According to r2SCAN+rVV10, one Ni atom on free-standing pristine monolayer 1T-SnS2 (at the transition state for passing through) has a d⊥ from the sheet mid-plane of 0.27 Å, a Bader partial charge of nickel of 0.08 e, a Hirshfeld spin moment of Ni of 0.00 μB, a net spin moment of 0 μB, a distance of closest approach between Ni and S atoms of 2.03 Å and a distance of closest approach between Ni and Sn atoms of 2.36 Å.
At the DFT (r2SCAN) level, P substituting for Al at the metastable form of the coincidence interface of RuAl(110) with O-terminated α-quartz SiO2(0001) (substituting on the most compressed Al site, one solute atom per 1.26 nm², matched at 10:6 surface cells, rotated by 0°, SiO2 strained by 1.1% and -1%) (remark: not checked against measurements; an idealized interface, with no sites tried inside the SiO2; the partner has distorted; the clean interface may be only metastable; may not be fully relaxed; the host has moments that may be an artifact; the interface was relaxed in a higher electronic state) shows an energy of the segregated solute minus that of the solute on a substitutional site in bulk RuAl of -0.46 eV.